According to BEEF-vdW on rescaled rev-vdW-DF2 geometries, substitutional S at the Co site 4.3 Å below the Co/Si-terminated CoSi(100) surface (S shifts off the site during geometry optimization) (remark: the same calculation in rev-vdW-DF2 missed its lab check on pure metals; the clean slab may be magnetic) has a substitution energy (S taken from gaseous H2S minus H2, Co returned to ferromagnetic solid Co) of 4.60 eV.

At the rev-vdW-DF2 level, one sulfur atom incorporated on the iridium sublattice of IrAl at 4.4 Å below the Al/Ir-terminated (110) face (remark: this method missed its lab check on pure metals) shows a substitution energy (S taken from gaseous H2S minus H2, Ir returned to solid Ir) of 3.52 eV.

At the BEEF-vdW on rescaled rev-vdW-DF2 geometries level, Pt in place of one Si atom in the top plane of the Ru/Si-terminated CsCl-type RuSi(110) surface (remark: the same calculation in rev-vdW-DF2 missed its lab check on pure metals) shows a substitution energy (Pt taken from solid Pt, Si returned to solid Si) of 1.29 eV and a segregation energy (from the like site 4.2 Å deep, negative if this site is favored) of -1.27 eV.

According to rev-vdW-DF2, Ge in place of one Ni atom 0.5 Å below the Ni/Si-terminated NiSi(111) surface (axes b < a < c) (remark: this method missed its lab check on pure metals; a host atom moved far off its site) has a substitution energy (Ge taken from solid Ge, Ni returned to ferromagnetic solid Ni) of 0.83 eV and a segregation energy (from the like site 4.0 Å deep, negative if this site is favored) of -2.12 eV.